First-principles data

r²SCAN+rVV10 run on Rb₃NdBi₂Se₆ (C2/m) finished: number of electrons in occupied 4p states per Rb atom = 6.0, barycentre of the filled part of the Rb 4p band referenced to the valence band edge E_v = -10.47 eV, number of electrons in occupied 5d states per Nd atom = 1.8, number of electrons in occupied 6s states per Bi atom = 2.0, barycentre of the filled part of the Bi 6s band referenced to the valence band edge E_v = -9.70 eV, number of electrons in occupied 6p states per Bi atom = 2.2
r²SCAN+rVV10 run on ZrHSeBr (R3m) finished: number of electrons in occupied 4d states per Zr atom = 2.8, barycentre of the filled part of the Zr 4d band referenced to the valence band edge E_v = -3.29 eV, number of electrons in occupied 1s states per H atom = 1.1, barycentre of the filled part of the H 1s band referenced to the valence band edge E_v = -4.82 eV, number of electrons in occupied 4p states per Se atom = 4.4, barycentre of the filled part of the Se 4p band referenced to the valence band edge E_v = -1.89 eV